DFT results

4H-SiC (space group P63mc), Mg on Si's site next to Mg on Si's site, 4H polytype, charge -1, spin 3/2, on the hexagonal site of Si and the quasi-cubic site of Si, about C1 symmetry, nucleus: Si with 4 C at 1.81 to 1.89 Å, 3.89 Å from the atom with the most spin; HSE; net spin on the atom (in its Voronoi cell) 0.003 electrons; net s spin on the atom (in its PAW sphere) -0.004 electrons; net p spin on the atom (in its PAW sphere) -0.005 electrons; net d spin on the atom (in its PAW sphere) 0.011 electrons
monoclinic HfO2 (space group P21/c), Al replacing Hf neighboring the Cu interstitial, charge +1, spin 1/2, about C1 symmetry, nucleus: Hf with 7 O at 2.07 to 2.22 Å and 1 Cu at 2.69 Å, 2.69 Å from the atom with the most spin; r2SCAN on HSE06 geometries; net spin on the atom (in its Voronoi cell) -0.005 electrons